Calculated properties

Crystal & Symmetry & Functional & Result & lab value \\
\hline
HgIn2O4 & Fd-3m & HSE06 hybrid DFT & calculated least direct gap 1.68 eV & - \\
FeCrTeO6 & P42nm & r2SCAN+U & calculated least direct gap 1.67 eV & - \\
YScO3 & P63cm & HSE06 hybrid DFT & calculated least direct gap 4.87 eV & - \\
rutile ZnF2 & - & r2SCAN0 & calculated least direct gap 7.46 eV; density 5.04 g/cm³; energy above competing phases -2715 meV/atom & band gap 7.0 eV, density 4.84 g/cm³ (tetragonal) \\
Ag2HgSiSeS3 & Cm & r2SCANh & calculated least direct gap 1.50 eV; calculated band gap with spin-orbit coupling 1.29 eV; density 5.57 g/cm³; energy above competing phases 27 meV/atom & - \\
La3InTe6 & Cmc21 & HSE06 hybrid DFT & calculated least direct gap 1.70 eV & - \\
Ba2Si3O8 & P21/c & r2SCAN0 & calculated least direct gap 7.39 eV; density 3.99 g/cm³; energy above competing phases 0 meV/atom & density 3.93 g/cm³ \\
Cd2ZnTe3 & Imm2 & HSE06 hybrid DFT & calculated least direct gap 1.73 eV & - \\